With MACE-MPA-0 (machine-learned potential), we obtain for orthorhombic ordered Mg0.4Hg0.6S0.8Se0.2 (#44) a cell volume per atom of 26.3 A^3/atom. Calculations on orthorhombic Mn2HgS2Te (#44) with HLE16 (remark: not the ground state; doubtful) yield an average electron effective mass of 1.50 m_0. Calculations on tetragonal Sc4In3N7 (#139) (at a pressure of 6 GPa) with LDA yield an average electron effective mass of 0.28 m_0. Calculations on Pd9Ni2Au (P4/mmm) (at 3 GPa) with GGA-PBEsol yield a ΔV/V of -1.422 %. With MACE-MPA-0 (machine-learned potential), we obtain for tetragonal Ti5Ni4Al (#123) a cell volume per atom of 14.2 A^3/atom. With GGA-PBEsol, we obtain for tetragonal Sc2MnAgC (#123) (+0.75% shear, axes [001] and [110]) a mean density of states in a window of roughly ±0.4 eV centred on E_F of 0.731 states/eV per atom, a highest spin moment of any atom of 2.216 μB, an energy relative to the unstrained structure of 0.164 meV per atom and a τ of 0.446 GPa. Calculations on tetragonal Ba2Fe2OSe2F2 (#139) with GGA-PBEsol yield a mean density of states in a window of roughly ±0.2 eV centred on E_F of 0.397 states/eV per atom, a spin polarisation near the Fermi level of -55.32 %, a modulus of rigidity (Hill average) of 34.56 GPa, a Young's modulus (Voigt–Reuss–Hill average) of 88.74 GPa, a stiffness matrix element C11 of 124.1 GPa and a stiffness matrix element C12 of 67.55 GPa. Calculations on monoclinic Cd3Sn3Se5Te (#12) with PET-OMAD-S (machine-learned potential) yield a bulk modulus B of 53 GPa. With MACE-MPA-0 (machine-learned potential), we obtain for CoNiCu (P3m1) (remark: without LO-TO splitting) an ω_max(Γ) of 245 1/cm. Calculations on MgLaLuO4 (Aem2) (at 4 GPa) with GGA-PBEsol yield an average electron effective mass of 1.17 m_0. Calculations on rhombohedral Na5InF8 (#166) with GGA-PBEsol yield a modulus of rigidity (Hill average) of 12.05 GPa, a Young's modulus (Voigt–Reuss–Hill average) of 32.60 GPa, a stiffness matrix element C11 of 54.00 GPa, a stiffness matrix element C12 of 31.98 GPa and a stiffness matrix element C13 of 23.72 GPa. Calculations on LaNiGa5 (P4/mmm) with r²SCAN yield a theoretical VBM–CBM gap of 0.00 eV. Calculations on Sc5SeS4 (Immm) with r²SCAN yield an a of 3.719 Å, a b of 5.266 Å, a lattice constant c of 18.59 Å, a density of 3.940 g/cm³ and an average nearest-neighbor distance of 2.598 Å. With HSE06+D3(BJ), we obtain for tetragonal Nb5Se2 (#139) a theoretical VBM–CBM gap of 0.00 eV. With PET-OMat-S (machine-learned potential), we obtain for tetragonal Ca3Ag2Al (#123) a bulk modulus B of 37 GPa. Calculations on tetragonal Pd3Ni3GeSi5 (#99) (ε_[110] = -2.4%, uniaxial) with GGA-PBEsol yield a theoretical VBM–CBM gap of 0.00 eV. With PET-OMat-S (machine-learned potential), we obtain for cubic V6CrGe (#200) (at a pressure of 9 GPa) a cell volume per atom of 12.7 A^3/atom. With BEEF-vdW, we obtain for tetragonal Ca5Pb4Al (#123) (at a pressure of 0.5 GPa) a mean density of states in a window of roughly ±0.2 eV centred on E_F of 0.406 states/eV per atom. With SevenNet-l3i5 (machine-learned potential), we obtain for YGe3 (Cmcm) a cell volume per atom of 21.0 A^3/atom. With rev-vdW-DF2, we obtain for rhombohedral CaGe2P2 (#166) a density of 3.946 g/cm³, an average nearest-neighbor distance of 2.590 Å, an a of 3.832 Å, a lattice constant c of 24.54 Å and an average distance from the Ca site to its 6 nearest neighbors of 2.894 Å. With r²SCAN, we obtain for monoclinic BaAg2GeSe3S (#8) an a of 8.356 Å, a b of 10.04 Å, a lattice constant c of 6.469 Å, a density of 5.528 g/cm³, an average nearest-neighbor distance of 2.508 Å and a conventional unit-cell parameter β of 129.7 deg. Calculations on SnSi5N8 (Pm) (+2.25% shear strain between [010] and [001]) with HSE06 yield a theoretical minimum direct band gap of 4.819 eV, a median photon energy of the optical transitions of 11.13 eV, an energy relative to the unstrained structure of 1.641 meV per atom and a τ of 2.069 GPa. Calculations on HfZr2PtS8 (P2/m) (on the lattice of HfZr2PtSe8) with HSE06+D3(BJ) yield a theoretical minimum direct band gap of 2.175 eV. With GGA-PBEsol, we obtain for monoclinic ordered Cd0.75Hg0.25S0.25Se0.75 (#6) (remark: without LO-TO splitting) an ω_max(Γ) of 260 1/cm.